Relaxed structures from a DFT study of these cases:
- a 2-atom Sb cluster on bare rutile TiO2(110)
- a single Sb adatom on bare rutile TiO2(110)
- a 3-atom Sb cluster on bare rutile TiO2(110)
- a 4-atom Sb cluster on bare rutile TiO2(110)
- a 5-atom Sb cluster on bare rutile TiO2(110)
- a 6-atom Sb cluster on bare rutile TiO2(110)

They can include metastable forms and reference structures, such as a clean host or a free molecule. Learned potentials proposed many of the starting structures, and made any amorphous part.

A slab (H12O78SbTi36, net moment 1.5 μB), relaxed in r2SCAN+rVV10 with the first 54 atoms held:
127
Lattice="10.9719 0 0 3.3121 10.4601 0 0 0 28.6" pbc="T T F"
H 0.693 0.504 2
H 3.074 2.247 2
H 5.455 3.991 2
H 7.836 5.734 2
H 10.216 7.477 2
H 12.597 9.221 2
H 6.2 1.511 2.433
O 2.484 1.582 2.391
O 4.865 3.325 2.391
H 8.581 3.255 2.433
H 10.962 4.998 2.433
O 7.245 5.068 2.391
H 2.371 6.741 2.433
O 9.626 6.812 2.391
H 4.751 8.485 2.433
O 12.007 8.555 2.391
H 7.132 10.228 2.433
O 3.415 10.298 2.391
O 6.676 0.872 3.001
O 9.057 2.615 3.001
O 11.438 4.358 3.001
O 2.846 6.102 3.001
O 5.227 7.845 3.001
O 7.608 9.588 3.001
Ti 0 0 4.27
Ti 5.486 0 4.27
O 9.032 0.152 4.27
O 4.321 1.591 4.27
Ti 2.381 1.743 4.27
Ti 7.867 1.743 4.27
O 11.413 1.895 4.27
O 6.701 3.335 4.27
Ti 4.761 3.487 4.27
Ti 10.247 3.487 4.27
O 2.821 3.639 4.27
O 9.082 5.078 4.27
Ti 1.656 5.23 4.27
Ti 7.142 5.23 4.27
O 5.202 5.382 4.27
O 11.463 6.822 4.27
Ti 4.037 6.973 4.27
Ti 9.523 6.973 4.27
O 7.583 7.125 4.27
O 2.871 8.565 4.27
Ti 6.417 8.717 4.27
Ti 11.903 8.717 4.27
O 9.964 8.869 4.27
O 5.252 10.308 4.27
O 6.676 0.872 5.538
O 9.057 2.615 5.538
O 11.438 4.358 5.538
O 2.846 6.102 5.538
O 5.227 7.845 5.538
O 7.608 9.588 5.538
O 2.395 1.737 6.311
O 4.777 3.482 6.311
O 7.16 5.22 6.312
O 9.543 6.958 6.311
O 11.926 8.702 6.311
O 3.33 10.45 6.312
O 8.634 0.694 7.543
Ti 1.201 0.869 7.472
Ti 6.704 0.873 7.519
Ti 3.588 2.608 7.469
Ti 5.965 4.359 7.472
Ti 8.354 6.085 7.472
O 7.196 7.674 7.543
Ti 10.734 7.833 7.469
O 9.571 9.414 7.547
Ti 7.609 9.569 7.519
Ti 13.118 9.574 7.472
O 4.739 1.029 7.558
O 11.009 2.436 7.57
O 7.115 2.769 7.553
O 2.428 4.186 7.567
O 9.493 4.507 7.58
O 4.817 5.937 7.57
O 11.882 6.258 7.577
O 3.301 8.007 7.58
O 5.675 9.75 7.554
Ti 9.071 2.608 7.654
Ti 11.454 4.349 7.658
Ti 2.859 6.091 7.658
Ti 5.239 7.837 7.653
O 2.386 1.74 8.851
O 4.775 3.489 8.851
O 7.155 5.225 8.862
O 9.535 6.96 8.851
O 11.924 8.71 8.851
O 3.325 10.455 8.862
O 6.718 0.879 9.521
O 7.598 9.558 9.522
O 9.03 2.573 9.584
O 11.445 4.341 9.564
O 2.869 6.096 9.564
O 5.284 7.865 9.585
Ti 8.814 10.449 10.544
Ti 2.392 1.732 10.638
Ti 4.78 3.48 10.638
Ti 9.534 6.961 10.638
Ti 11.922 8.71 10.638
Ti 7.156 5.223 10.653
Ti 3.326 10.452 10.653
O 4.328 1.593 10.89
O 9.986 8.849 10.895
O 9.059 0.105 11.011
Ti 7.957 1.79 11.009
O 11.451 1.851 10.984
O 6.684 3.348 11.007
Ti 10.299 3.504 11.014
O 2.875 3.577 11.013
O 9.071 5.102 10.981
Ti 1.671 5.22 11.011
O 5.243 5.34 10.984
Ti 4.015 6.937 11.014
O 11.439 6.864 11.01
O 7.63 7.093 11.011
O 2.863 8.59 10.981
Ti 6.355 8.652 11.009
O 5.255 10.336 11.007
O 6.597 0.795 12.135
O 9.068 2.604 12.12
O 11.456 4.353 12.104
O 2.857 6.09 12.104
O 5.245 7.838 12.12
O 7.715 9.648 12.135
Sb 8.813 10.451 13.562

A slab (H12O78SbTi36, net moment 1.4 μB), relaxed in PBEsol with the first 54 atoms held:
127
Lattice="10.9719 0 0 3.3121 10.4601 0 0 0 28.6" pbc="T T F"
H 0.693 0.504 2
H 3.074 2.247 2
H 5.455 3.991 2
H 7.836 5.734 2
H 10.216 7.477 2
H 12.597 9.221 2
H 6.2 1.511 2.433
O 2.484 1.582 2.391
O 4.865 3.325 2.391
H 8.581 3.255 2.433
H 10.962 4.998 2.433
O 7.245 5.068 2.391
H 2.371 6.741 2.433
O 9.626 6.812 2.391
H 4.751 8.485 2.433
O 12.007 8.555 2.391
H 7.132 10.228 2.433
O 3.415 10.298 2.391
O 6.676 0.872 3.001
O 9.057 2.615 3.001
O 11.438 4.358 3.001
O 2.846 6.102 3.001
O 5.227 7.845 3.001
O 7.608 9.588 3.001
Ti 0 0 4.27
Ti 5.486 0 4.27
O 9.032 0.152 4.27
O 4.321 1.591 4.27
Ti 2.381 1.743 4.27
Ti 7.867 1.743 4.27
O 11.413 1.895 4.27
O 6.701 3.335 4.27
Ti 4.761 3.487 4.27
Ti 10.247 3.487 4.27
O 2.821 3.639 4.27
O 9.082 5.078 4.27
Ti 1.656 5.23 4.27
Ti 7.142 5.23 4.27
O 5.202 5.382 4.27
O 11.463 6.822 4.27
Ti 4.037 6.973 4.27
Ti 9.523 6.973 4.27
O 7.583 7.125 4.27
O 2.871 8.565 4.27
Ti 6.417 8.717 4.27
Ti 11.903 8.717 4.27
O 9.964 8.869 4.27
O 5.252 10.308 4.27
O 6.676 0.872 5.538
O 9.057 2.615 5.538
O 11.438 4.358 5.538
O 2.846 6.102 5.538
O 5.227 7.845 5.538
O 7.608 9.588 5.538
O 2.396 1.735 6.316
O 4.778 3.481 6.316
O 7.162 5.218 6.317
O 9.546 6.955 6.316
O 11.928 8.7 6.316
O 3.332 10.448 6.317
O 8.635 0.692 7.545
Ti 1.2 0.872 7.474
Ti 6.705 0.872 7.517
Ti 3.59 2.605 7.471
Ti 5.964 4.36 7.474
Ti 8.356 6.084 7.474
O 7.197 7.674 7.545
Ti 10.732 7.835 7.471
O 9.573 9.413 7.548
Ti 7.607 9.566 7.517
Ti 13.119 9.573 7.474
O 4.741 1.028 7.561
O 11.01 2.435 7.572
O 7.116 2.767 7.558
O 2.429 4.185 7.569
O 9.494 4.505 7.583
O 4.819 5.936 7.572
O 11.884 6.256 7.581
O 3.303 8.006 7.584
O 5.678 9.748 7.557
Ti 9.07 2.606 7.657
Ti 11.455 4.35 7.659
Ti 2.857 6.089 7.659
Ti 5.239 7.836 7.657
O 2.387 1.74 8.854
O 4.776 3.488 8.854
O 7.157 5.224 8.864
O 9.537 6.959 8.854
O 11.926 8.708 8.854
O 3.326 10.454 8.864
O 6.721 0.877 9.523
O 7.599 9.555 9.523
O 9.031 2.569 9.583
O 11.447 4.338 9.563
O 2.872 6.094 9.564
O 5.288 7.863 9.584
Ti 8.813 10.45 10.537
Ti 2.394 1.73 10.641
Ti 4.781 3.478 10.641
Ti 9.535 6.962 10.641
Ti 11.922 8.71 10.641
Ti 7.159 5.219 10.654
Ti 3.329 10.449 10.654
O 4.33 1.59 10.899
O 9.987 8.848 10.902
O 9.063 0.103 11.016
Ti 7.963 1.789 11.008
O 11.454 1.848 10.991
O 6.686 3.348 11.011
Ti 10.302 3.503 11.012
O 2.878 3.574 11.021
O 9.072 5.101 10.986
Ti 1.673 5.219 11.007
O 5.246 5.336 10.991
Ti 4.015 6.934 11.012
O 11.44 6.864 11.017
O 7.631 7.089 11.017
O 2.863 8.589 10.986
Ti 6.356 8.647 11.008
O 5.255 10.334 11.011
O 6.607 0.797 12.134
O 9.074 2.606 12.117
O 11.459 4.351 12.101
O 2.857 6.087 12.101
O 5.242 7.834 12.117
O 7.711 9.639 12.134
Sb 8.827 10.432 13.554

A slab (H12O78SbTi36, net moment 1.3 μB), relaxed in rev-vdW-DF2 with the first 54 atoms held:
127
Lattice="10.9719 0 0 3.3121 10.4601 0 0 0 28.6" pbc="T T F"
H 0.693 0.504 2
H 3.074 2.247 2
H 5.455 3.991 2
H 7.836 5.734 2
H 10.216 7.477 2
H 12.597 9.221 2
H 6.2 1.511 2.433
O 2.484 1.582 2.391
O 4.865 3.325 2.391
H 8.581 3.255 2.433
H 10.962 4.998 2.433
O 7.245 5.068 2.391
H 2.371 6.741 2.433
O 9.626 6.812 2.391
H 4.751 8.485 2.433
O 12.007 8.555 2.391
H 7.132 10.228 2.433
O 3.415 10.298 2.391
O 6.676 0.872 3.001
O 9.057 2.615 3.001
O 11.438 4.358 3.001
O 2.846 6.102 3.001
O 5.227 7.845 3.001
O 7.608 9.588 3.001
Ti 0 0 4.27
Ti 5.486 0 4.27
O 9.032 0.152 4.27
O 4.321 1.591 4.27
Ti 2.381 1.743 4.27
Ti 7.867 1.743 4.27
O 11.413 1.895 4.27
O 6.701 3.335 4.27
Ti 4.761 3.487 4.27
Ti 10.247 3.487 4.27
O 2.821 3.639 4.27
O 9.082 5.078 4.27
Ti 1.656 5.23 4.27
Ti 7.142 5.23 4.27
O 5.202 5.382 4.27
O 11.463 6.822 4.27
Ti 4.037 6.973 4.27
Ti 9.523 6.973 4.27
O 7.583 7.125 4.27
O 2.871 8.565 4.27
Ti 6.417 8.717 4.27
Ti 11.903 8.717 4.27
O 9.964 8.869 4.27
O 5.252 10.308 4.27
O 6.676 0.872 5.538
O 9.057 2.615 5.538
O 11.438 4.358 5.538
O 2.846 6.102 5.538
O 5.227 7.845 5.538
O 7.608 9.588 5.538
O 2.395 1.736 6.327
O 4.778 3.481 6.327
O 7.161 5.218 6.329
O 9.545 6.955 6.327
O 11.929 8.7 6.327
O 3.332 10.448 6.329
Ti 1.2 0.874 7.496
Ti 6.704 0.874 7.535
Ti 3.588 2.609 7.494
Ti 5.963 4.361 7.496
Ti 8.357 6.082 7.495
Ti 10.732 7.837 7.492
Ti 7.606 9.568 7.535
Ti 13.121 9.571 7.495
O 8.635 0.692 7.567
O 4.74 1.029 7.582
O 11.011 2.436 7.598
O 7.115 2.768 7.583
O 2.429 4.185 7.594
O 9.495 4.507 7.611
O 4.818 5.935 7.599
O 11.883 6.257 7.607
O 7.197 7.673 7.568
O 3.301 8.006 7.612
O 9.573 9.412 7.566
O 5.677 9.75 7.583
Ti 9.069 2.603 7.715
Ti 11.453 4.35 7.698
Ti 2.858 6.091 7.697
Ti 5.244 7.837 7.716
O 2.388 1.74 8.889
O 4.774 3.489 8.889
O 7.156 5.225 8.9
O 9.536 6.962 8.889
O 11.922 8.71 8.889
O 3.325 10.454 8.9
O 6.722 0.875 9.558
O 9.033 2.571 9.628
O 11.448 4.339 9.609
O 2.872 6.093 9.61
O 5.286 7.862 9.629
O 7.601 9.553 9.558
Ti 8.813 10.45 10.582
Ti 2.393 1.731 10.685
Ti 4.78 3.479 10.685
Ti 7.159 5.219 10.697
Ti 9.536 6.963 10.684
Ti 11.921 8.709 10.684
Ti 3.329 10.449 10.698
O 4.332 1.587 10.945
O 11.451 1.85 11.041
O 9.073 5.097 11.034
O 5.245 5.34 11.041
O 2.867 8.587 11.034
O 9.985 8.85 10.955
O 9.061 0.102 11.072
Ti 7.948 1.777 11.083
O 6.686 3.346 11.06
Ti 10.298 3.501 11.077
O 2.876 3.576 11.076
Ti 1.673 5.219 11.071
Ti 4.019 6.938 11.077
O 11.442 6.861 11.067
O 7.633 7.091 11.071
Ti 6.372 8.658 11.084
O 5.257 10.334 11.06
O 6.607 0.801 12.197
O 9.069 2.602 12.191
O 11.457 4.35 12.175
O 2.859 6.089 12.175
O 5.247 7.838 12.191
O 7.707 9.641 12.197
Sb 5.495 -0.001 13.642

A slab (H12O78Sb2Ti36), relaxed in r2SCAN+rVV10 with the first 54 atoms held:
128
Lattice="10.9719 0 0 3.3121 10.4601 0 0 0 28.6" pbc="T T F"
H 0.693 0.504 2
H 3.074 2.247 2
H 5.455 3.991 2
H 7.836 5.734 2
H 10.216 7.477 2
H 12.597 9.221 2
H 6.2 1.511 2.433
O 2.484 1.582 2.391
O 4.865 3.325 2.391
H 8.581 3.255 2.433
H 10.962 4.998 2.433
O 7.245 5.068 2.391
H 2.371 6.741 2.433
O 9.626 6.812 2.391
H 4.751 8.485 2.433
O 12.007 8.555 2.391
H 7.132 10.228 2.433
O 3.415 10.298 2.391
O 6.676 0.872 3.001
O 9.057 2.615 3.001
O 11.438 4.358 3.001
O 2.846 6.102 3.001
O 5.227 7.845 3.001
O 7.608 9.588 3.001
Ti 0 0 4.27
Ti 5.486 0 4.27
O 9.032 0.152 4.27
O 4.321 1.591 4.27
Ti 2.381 1.743 4.27
Ti 7.867 1.743 4.27
O 11.413 1.895 4.27
O 6.701 3.335 4.27
Ti 4.761 3.487 4.27
Ti 10.247 3.487 4.27
O 2.821 3.639 4.27
O 9.082 5.078 4.27
Ti 1.656 5.23 4.27
Ti 7.142 5.23 4.27
O 5.202 5.382 4.27
O 11.463 6.822 4.27
Ti 4.037 6.973 4.27
Ti 9.523 6.973 4.27
O 7.583 7.125 4.27
O 2.871 8.565 4.27
Ti 6.417 8.717 4.27
Ti 11.903 8.717 4.27
O 9.964 8.869 4.27
O 5.252 10.308 4.27
O 6.676 0.872 5.538
O 9.057 2.615 5.538
O 11.438 4.358 5.538
O 2.846 6.102 5.538
O 5.227 7.845 5.538
O 7.608 9.588 5.538
O 2.405 1.728 6.305
O 4.77 3.466 6.301
O 7.159 5.221 6.297
O 9.539 6.968 6.305
O 11.922 8.709 6.297
O 3.345 10.457 6.301
Ti 5.962 4.293 7.423
Ti 13.17 9.571 7.422
O 8.647 0.703 7.545
O 9.497 4.519 7.544
O 4.803 5.924 7.544
Ti 8.367 6.054 7.464
O 11.882 6.265 7.544
Ti 10.761 7.813 7.464
Ti 1.285 0.871 7.553
O 4.754 1.021 7.572
O 11.012 2.446 7.55
Ti 3.556 2.541 7.554
Ti 9.088 2.568 7.622
O 7.126 2.77 7.551
O 2.428 4.194 7.551
Ti 2.888 6.07 7.622
O 7.19 7.667 7.554
O 3.292 7.997 7.551
O 9.577 9.414 7.554
O 5.675 9.731 7.571
Ti 6.698 0.841 7.681
Ti 11.464 4.333 7.669
Ti 5.263 7.817 7.681
Ti 7.642 9.553 7.679
O 2.399 1.733 8.835
O 4.793 3.487 8.833
O 7.155 5.224 8.837
O 9.538 6.966 8.84
O 11.918 8.712 8.837
O 3.316 10.439 8.833
O 6.713 0.86 9.537
O 9.075 2.619 9.521
O 11.434 4.375 9.518
O 2.848 6.094 9.521
O 5.239 7.814 9.537
O 7.636 9.56 9.534
Ti 4.78 3.471 10.623
Ti 7.149 5.225 10.623
Ti 9.539 6.965 10.631
Ti 11.919 8.717 10.623
Ti 3.334 10.447 10.622
O 4.339 1.631 10.932
O 11.421 1.846 10.899
Ti 10.192 3.442 10.896
O 2.879 3.625 10.899
Ti 1.727 5.278 10.897
O 5.22 10.311 10.931
O 9.071 0.101 10.96
Ti 2.386 1.75 10.965
Ti 7.861 1.718 11.013
O 6.699 3.369 10.957
O 9.079 5.109 10.959
O 5.251 5.339 10.96
O 11.446 6.843 10.959
Ti 4.074 6.98 11.013
O 7.631 7.076 10.969
O 2.852 8.586 10.957
Ti 6.441 8.709 11.002
O 10.008 8.817 10.969
Ti 8.811 10.444 11.002
O 6.689 0.863 12.083
O 9.093 2.617 12.058
O 11.493 4.295 12.096
O 2.845 6.077 12.058
O 5.243 7.839 12.083
O 7.612 9.595 12.075
Sb 2.443 1.671 13.816
Sb 11.88 3.765 14.055

A slab (H12O78Sb2Ti36), relaxed in r2SCAN+rVV10 with the first 54 atoms held:
128
Lattice="10.9719 0 0 3.3121 10.4601 0 0 0 28.6" pbc="T T F"
H 0.693 0.504 2
H 3.074 2.247 2
H 5.455 3.991 2
H 7.836 5.734 2
H 10.216 7.477 2
H 12.597 9.221 2
H 6.2 1.511 2.433
O 2.484 1.582 2.391
O 4.865 3.325 2.391
H 8.581 3.255 2.433
H 10.962 4.998 2.433
O 7.245 5.068 2.391
H 2.371 6.741 2.433
O 9.626 6.812 2.391
H 4.751 8.485 2.433
O 12.007 8.555 2.391
H 7.132 10.228 2.433
O 3.415 10.298 2.391
O 6.676 0.872 3.001
O 9.057 2.615 3.001
O 11.438 4.358 3.001
O 2.846 6.102 3.001
O 5.227 7.845 3.001
O 7.608 9.588 3.001
Ti 0 0 4.27
Ti 5.486 0 4.27
O 9.032 0.152 4.27
O 4.321 1.591 4.27
Ti 2.381 1.743 4.27
Ti 7.867 1.743 4.27
O 11.413 1.895 4.27
O 6.701 3.335 4.27
Ti 4.761 3.487 4.27
Ti 10.247 3.487 4.27
O 2.821 3.639 4.27
O 9.082 5.078 4.27
Ti 1.656 5.23 4.27
Ti 7.142 5.23 4.27
O 5.202 5.382 4.27
O 11.463 6.822 4.27
Ti 4.037 6.973 4.27
Ti 9.523 6.973 4.27
O 7.583 7.125 4.27
O 2.871 8.565 4.27
Ti 6.417 8.717 4.27
Ti 11.903 8.717 4.27
O 9.964 8.869 4.27
O 5.252 10.308 4.27
O 6.676 0.872 5.538
O 9.057 2.615 5.538
O 11.438 4.358 5.538
O 2.846 6.102 5.538
O 5.227 7.845 5.538
O 7.608 9.588 5.538
O 2.409 1.722 6.298
O 4.788 3.465 6.298
O 7.179 5.213 6.293
O 9.562 6.974 6.306
O 11.908 8.692 6.306
O 3.333 10.432 6.293
Ti 1.203 0.807 7.437
Ti 6.025 4.341 7.437
O 8.632 0.7 7.536
O 11.021 2.44 7.511
Ti 3.596 2.598 7.463
O 2.436 4.175 7.505
O 4.811 5.927 7.511
Ti 8.416 6.139 7.49
O 7.192 7.679 7.536
Ti 13.047 9.534 7.491
O 4.744 1.025 7.574
Ti 9.083 2.592 7.643
O 7.127 2.771 7.571
Ti 11.453 4.316 7.586
O 9.512 4.495 7.559
Ti 2.89 6.083 7.586
O 11.899 6.237 7.559
Ti 5.251 7.82 7.642
Ti 10.762 7.796 7.62
O 3.309 7.986 7.559
O 9.566 9.423 7.579
O 5.672 9.74 7.571
Ti 6.693 0.84 7.684
Ti 7.645 9.566 7.684
O 10.982 0.038 8.822
O 2.388 1.754 8.839
O 4.763 3.493 8.839
O 7.116 5.243 8.822
O 9.525 6.935 8.838
O 11.953 8.713 8.838
O 9.1 2.561 9.528
O 11.501 4.282 9.501
O 2.911 6.026 9.501
O 5.276 7.796 9.528
O 6.702 0.86 9.554
O 7.623 9.568 9.554
Ti 2.379 1.76 10.629
Ti 4.758 3.502 10.629
Ti 7.168 5.208 10.611
Ti 3.338 10.437 10.611
Ti 12.627 5.243 10.708
O 11.479 6.812 10.656
O 9.016 5.023 10.808
Ti 9.523 6.987 10.823
O 2.956 8.619 10.808
Ti 11.903 8.729 10.824
O 6.669 3.356 10.947
Ti 10.201 3.409 10.925
Ti 4.136 7.002 10.924
O 5.254 10.354 10.947
Ti 5.475 0.027 11.017
O 9.108 0.123 11.017
O 4.297 1.636 10.977
Ti 7.854 1.718 11.015
O 11.476 1.887 10.998
O 2.841 3.625 10.982
O 5.203 5.328 10.998
O 7.599 7.053 11.017
Ti 6.457 8.729 11.015
O 10.003 8.827 11
O 6.688 0.862 12.097
O 9.064 2.638 12.071
O 11.34 4.542 12.065
O 2.712 6.258 12.065
O 5.215 7.854 12.071
O 7.625 9.583 12.097
Sb 10.422 5.835 13.379
Sb 12.729 7.523 13.379

A slab (H12O78Sb2Ti36), relaxed in r2SCAN+rVV10 with the first 54 atoms held:
128
Lattice="10.9719 0 0 3.3121 10.4601 0 0 0 28.6" pbc="T T F"
H 0.693 0.504 2
H 3.074 2.247 2
H 5.455 3.991 2
H 7.836 5.734 2
H 10.216 7.477 2
H 12.597 9.221 2
H 6.2 1.511 2.433
O 2.484 1.582 2.391
O 4.865 3.325 2.391
H 8.581 3.255 2.433
H 10.962 4.998 2.433
O 7.245 5.068 2.391
H 2.371 6.741 2.433
O 9.626 6.812 2.391
H 4.751 8.485 2.433
O 12.007 8.555 2.391
H 7.132 10.228 2.433
O 3.415 10.298 2.391
O 6.676 0.872 3.001
O 9.057 2.615 3.001
O 11.438 4.358 3.001
O 2.846 6.102 3.001
O 5.227 7.845 3.001
O 7.608 9.588 3.001
Ti 0 0 4.27
Ti 5.486 0 4.27
O 9.032 0.152 4.27
O 4.321 1.591 4.27
Ti 2.381 1.743 4.27
Ti 7.867 1.743 4.27
O 11.413 1.895 4.27
O 6.701 3.335 4.27
Ti 4.761 3.487 4.27
Ti 10.247 3.487 4.27
O 2.821 3.639 4.27
O 9.082 5.078 4.27
Ti 1.656 5.23 4.27
Ti 7.142 5.23 4.27
O 5.202 5.382 4.27
O 11.463 6.822 4.27
Ti 4.037 6.973 4.27
Ti 9.523 6.973 4.27
O 7.583 7.125 4.27
O 2.871 8.565 4.27
Ti 6.417 8.717 4.27
Ti 11.903 8.717 4.27
O 9.964 8.869 4.27
O 5.252 10.308 4.27
O 6.676 0.872 5.538
O 9.057 2.615 5.538
O 11.438 4.358 5.538
O 2.846 6.102 5.538
O 5.227 7.845 5.538
O 7.608 9.588 5.538
O 2.402 1.729 6.308
O 4.781 3.472 6.306
O 7.168 5.219 6.308
O 9.544 6.96 6.311
O 11.92 8.699 6.308
O 3.335 10.447 6.306
O 8.644 0.692 7.548
Ti 1.231 0.832 7.468
O 11.025 2.434 7.549
Ti 3.613 2.577 7.469
O 2.435 4.178 7.549
Ti 5.997 4.323 7.458
O 4.815 5.922 7.548
Ti 8.381 6.067 7.482
Ti 10.748 7.8 7.483
Ti 13.13 9.547 7.458
O 4.74 1.029 7.564
O 7.122 2.772 7.563
O 9.503 4.514 7.569
O 11.883 6.258 7.569
O 7.194 7.666 7.555
O 3.291 8.002 7.563
O 9.575 9.409 7.556
O 5.671 9.746 7.564
Ti 6.709 0.838 7.686
Ti 9.09 2.58 7.685
Ti 11.472 4.322 7.686
Ti 2.88 6.068 7.685
Ti 5.259 7.811 7.686
Ti 7.641 9.554 7.687
O 2.395 1.737 8.847
O 4.775 3.48 8.845
O 7.149 5.22 8.839
O 11.924 8.716 8.839
O 3.327 10.454 8.845
O 9.537 6.966 8.856
O 6.698 0.856 9.53
O 9.082 2.588 9.529
O 11.468 4.327 9.529
O 2.876 6.077 9.529
O 5.245 7.826 9.53
O 7.625 9.575 9.53
Ti 2.401 1.728 10.642
Ti 4.78 3.474 10.638
Ti 7.158 5.214 10.631
Ti 11.925 8.705 10.631
Ti 3.33 10.447 10.638
Ti 9.539 6.959 10.682
O 9.062 5.088 10.925
O 11.47 6.851 10.922
O 7.618 7.065 10.943
O 10.022 8.824 10.945
O 9.086 0.1 10.969
O 4.309 1.615 10.964
Ti 7.886 1.729 11.015
O 11.465 1.842 10.977
O 6.687 3.356 10.956
Ti 10.268 3.468 11.01
O 2.869 3.581 10.978
Ti 1.68 5.213 11.009
O 5.246 5.323 10.97
Ti 4.057 6.96 11.016
O 2.867 8.594 10.957
Ti 6.435 8.704 11.012
O 5.244 10.334 10.964
Ti 8.818 10.448 11.012
O 6.696 0.854 12.079
O 9.073 2.607 12.078
O 11.436 4.373 12.08
O 2.859 6.093 12.078
O 5.25 7.829 12.08
O 7.64 9.556 12.08
Sb 9.715 6.914 13.864
Sb 10.57 6.949 16.18

A slab (H12O78Sb2Ti36), relaxed in r2SCAN+rVV10 with the first 54 atoms held:
128
Lattice="10.9719 0 0 3.3121 10.4601 0 0 0 28.6" pbc="T T F"
H 0.693 0.504 2
H 3.074 2.247 2
H 5.455 3.991 2
H 7.836 5.734 2
H 10.216 7.477 2
H 12.597 9.221 2
H 6.2 1.511 2.433
O 2.484 1.582 2.391
O 4.865 3.325 2.391
H 8.581 3.255 2.433
H 10.962 4.998 2.433
O 7.245 5.068 2.391
H 2.371 6.741 2.433
O 9.626 6.812 2.391
H 4.751 8.485 2.433
O 12.007 8.555 2.391
H 7.132 10.228 2.433
O 3.415 10.298 2.391
O 6.676 0.872 3.001
O 9.057 2.615 3.001
O 11.438 4.358 3.001
O 2.846 6.102 3.001
O 5.227 7.845 3.001
O 7.608 9.588 3.001
Ti 0 0 4.27
Ti 5.486 0 4.27
O 9.032 0.152 4.27
O 4.321 1.591 4.27
Ti 2.381 1.743 4.27
Ti 7.867 1.743 4.27
O 11.413 1.895 4.27
O 6.701 3.335 4.27
Ti 4.761 3.487 4.27
Ti 10.247 3.487 4.27
O 2.821 3.639 4.27
O 9.082 5.078 4.27
Ti 1.656 5.23 4.27
Ti 7.142 5.23 4.27
O 5.202 5.382 4.27
O 11.463 6.822 4.27
Ti 4.037 6.973 4.27
Ti 9.523 6.973 4.27
O 7.583 7.125 4.27
O 2.871 8.565 4.27
Ti 6.417 8.717 4.27
Ti 11.903 8.717 4.27
O 9.964 8.869 4.27
O 5.252 10.308 4.27
O 6.676 0.872 5.538
O 9.057 2.615 5.538
O 11.438 4.358 5.538
O 2.846 6.102 5.538
O 5.227 7.845 5.538
O 7.608 9.588 5.538
O 2.401 1.732 6.308
O 4.779 3.474 6.305
O 7.167 5.222 6.308
O 9.543 6.962 6.311
O 11.918 8.701 6.308
O 3.334 10.45 6.305
O 8.643 0.693 7.55
Ti 1.229 0.834 7.468
Ti 3.611 2.579 7.468
Ti 5.996 4.326 7.456
O 4.814 5.924 7.55
Ti 8.38 6.071 7.484
Ti 10.744 7.802 7.484
Ti 13.128 9.548 7.456
O 4.739 1.031 7.561
O 11.024 2.435 7.551
O 7.121 2.773 7.559
O 2.434 4.179 7.551
O 9.502 4.516 7.567
O 11.882 6.259 7.567
O 7.194 7.667 7.557
O 3.29 8.003 7.56
O 9.574 9.411 7.557
O 5.67 9.747 7.561
Ti 6.707 0.841 7.684
Ti 9.088 2.582 7.684
Ti 11.47 4.325 7.685
Ti 2.878 6.069 7.684
Ti 5.257 7.813 7.685
Ti 7.638 9.557 7.686
O 2.396 1.736 8.847
O 4.776 3.48 8.844
O 7.149 5.219 8.838
O 11.925 8.716 8.838
O 3.327 10.453 8.844
O 9.537 6.966 8.856
O 6.695 0.862 9.53
O 9.078 2.592 9.529
O 11.464 4.333 9.53
O 2.872 6.083 9.529
O 5.241 7.832 9.53
O 7.621 9.581 9.53
Ti 2.397 1.732 10.641
Ti 4.778 3.477 10.637
Ti 7.156 5.216 10.63
Ti 11.923 8.708 10.63
Ti 3.328 10.449 10.637
Ti 9.537 6.962 10.684
O 9.06 5.093 10.93
O 11.466 6.854 10.93
O 7.615 7.068 10.939
O 10.019 8.829 10.94
O 9.083 0.103 10.966
O 4.306 1.618 10.966
Ti 7.884 1.732 11.015
O 11.462 1.845 10.973
O 6.685 3.36 10.96
Ti 10.265 3.471 11.01
O 2.866 3.585 10.973
Ti 1.677 5.216 11.01
O 5.244 5.326 10.966
Ti 4.054 6.962 11.014
O 2.864 8.596 10.96
Ti 6.431 8.708 11.011
O 5.242 10.338 10.966
Ti 8.814 10.453 11.011
O 6.694 0.856 12.079
O 9.071 2.61 12.078
O 11.437 4.37 12.079
O 2.858 6.095 12.078
O 5.247 7.831 12.079
O 7.639 9.557 12.079
Sb 9.626 6.963 13.872
Sb 10.036 7.131 16.299
